Within PET-MAD-S 1.6 (machine-learned potential), Os2TiGe (space group Fm-3m, cubic) is found to have an enthalpy of formation of -0.47 eV atom⁻¹.
Within r2SCAN+SOC, InNbTaC (space group P-6m2, hexagonal) is found to have an enthalpy of formation of -0.53 eV atom⁻¹.
AlIn2Zr (space group I-4m2, tetragonal) was studied in SevenNet-0 (machine-learned potential), where its enthalpy of formation equals -0.22 eV atom⁻¹.
BiLaLi2Se4 (space group P2/m, monoclinic) was studied in PET-MAD-S 1.6+D3(BJ) (machine-learned potential), where its enthalpy of formation equals -1.42 eV atom⁻¹.
AgYSeTe (space group R-3m, rhombohedral) was studied in PET-OMat-S (machine-learned potential), where its enthalpy of formation equals -1.07 eV atom⁻¹.
Within DFT (r2SCAN), AgNa2AsSe4 (space group I-4, tetragonal) is found to have an enthalpy of formation of -0.58 eV atom⁻¹.
GaNa4Br5 (space group I4/m, tetragonal) was studied in DFT (PBEsol), where its enthalpy of formation equals -1.45 eV atom⁻¹.
Within SevenNet-0 (machine-learned potential), CuInAl3GaO8 (space group R3m) is found to have an enthalpy of formation of -2.24 eV atom⁻¹.